When AgSeO3 (P21/m, monoclinic) (+4.5% biaxial strain in the (001) plane) is calculated with HISS, the lowest optical phonon frequency at Γ (imaginary shown as negative) is -324.7 cm⁻¹.
We ran rev-vdW-DF2 on SnBiO2I (I4mm, tetragonal) and found that its lowest optical phonon frequency at Γ (imaginary shown as negative) is 64.49 cm⁻¹, its lattice thermal conductivity (κxx + κyy + κzz)/3 at 300 K is 3.522 W m-1 K-1, its phonon thermal conductivity κph in the plane normal to c at 300 K is 4.893 W m-1 K-1, its c-axis phonon thermal conductivity κph at T = 300 K is 0.778 W m-1 K-1 and its directionally averaged lattice thermal conductivity at 300 K without isotope scattering is 3.529 W m-1 K-1.
When Cd5ZnSeS3Te2 (Cm, monoclinic) (-3% biaxial strain in the (010) plane, other dimensions held) is calculated with PET-OMAD-S (machine-learned potential), the lowest optical phonon frequency at Γ (imaginary shown as negative) is 22.28 cm⁻¹.
When Ti3Pd5 (P4/mmm, tetragonal) (+1.6% biaxial strain in the (110) plane, other dimensions held) is calculated with MEAM (force field), the lowest optical phonon frequency at Γ (imaginary shown as negative) is 73.92 cm⁻¹.